Computed values

triclinic RbZn₂(SeO₃)₂(OH) (P1̄) by r2SCAN => electron effective mass 2.60 electron masses
monoclinic InTa₃O₉ (P2₁/m) by GW (G0W0 from r²SCAN) => calculated band gap 4.7 eV
orthorhombic Sr₂Cu₅Al₅ (Pmmm) by r2SCAN => electrons per atom (filled shells, Cu 3d) 9.8, band centre from the Fermi level (filled shells, Cu 3d) -3.26 eV, electrons per atom (filled shells, Al 3p) 2.7, band centre from the Fermi level (filled shells, Al 3p) -2.86 eV
rhombohedral Na₃USb₃Se₈ (R3̄m) by r²SCAN+rVV10 => sizes of spin moments (with spin-orbit coupling, U) 1.82 μB
orthorhombic La₂SnSi (Amm2) by r2SCAN => mean Bader charge (La) 1.27 e, mean Bader charge (Sn) -1.19 e, mean Bader charge (Si) -1.34 e
monoclinic Ta₂VMo₆ (C2/m) by r2SCAN => width of hyperbolic range 0.00 eV, mean interband ε2 from 800 to 2500 nm 48
cubic Mn₅AuS₈ (F4̄3m) by r2SCAN => shear modulus 12.1 GPa, Young's modulus 34.6 GPa, Poisson ratio 0.42, density 4.61 g/cm³, hydrostatic bulk modulus 76.6 GPa, universal anisotropy index 26
orthorhombic LiRuO₂ (Pnnm) by r2SCAN => plasma frequency 3.72 eV, rms Fermi velocity 3.48 ×10⁵ m/s, resistivity times mean free path 13.8 ×10⁻¹⁶ Ω m², lowest plasma frequency 2.29 eV, highest plasma frequency 5.49 eV, resistivity times mean free path along best axis 7.53 ×10⁻¹⁶ Ω m²
orthorhombic Sr₃Pd₂O₅ (Immm) by r2SCAN => mean Bader basin volume (Sr) 16.1 Å³, mean Bader basin volume (Pd) 16.4 Å³, mean Bader basin volume (O) 13.2 Å³
rhombohedral La₃YIr₈ (R3m) by r2SCAN => interband ε2 (3 eV) 16, interband ε2 (5 eV) 9.2
tetragonal Sc₂ZrSb₃ (I4/mmm) by r²SCAN+rVV10 => states at Fermi level with spin-orbit coupling 0.36 per eV per atom
orthorhombic CaAu₂F₈ (Pnnm) by r²SCAN shifted to the HSE06 gap => refractive index at long wavelengths 1.62, electronic permittivity 2.62, refractive index at 589 nm 1.64, birefringence at long wavelengths 0.241, birefringence at 589 nm 0.261, Abbe number 42
tetragonal Sc₂Ru₅B₂As (P4/mbm) by r2SCAN => unscreened plasma energy of free electrons 3.76 eV, least unscreened plasma energy over polarisations 2.60 eV, lowest plasmon 22.37 eV, sunlight absorbed by an opaque piece 48 %, daylight through a 10 nm film 26 %, width of hyperbolic range 0.00 eV
orthorhombic Rh₂InSi (Pmmn) by r2SCAN => absorption of a small sphere in water (400 to 700 nm) 18 μm²/μm³, absorption of a small sphere in water (700 to 1350 nm) 6.1 μm²/μm³
rhombohedral Y₄RuIr₂ (R3̄m) by r2SCAN => plasma frequency 3.38 eV, rms Fermi velocity 4.63 ×10⁵ m/s, resistivity times mean free path 20.8 ×10⁻¹⁶ Ω m², lowest plasma frequency 3.03 eV, highest plasma frequency 3.55 eV, resistivity times mean free path along best axis 19.0 ×10⁻¹⁶ Ω m²
tetragonal Sc₆MgAl₂ (P4₂/mnm) by r2SCAN => resistivity times mean free path along worst axis 32.7 ×10⁻¹⁶ Ω m², spin polarisation of current -11 %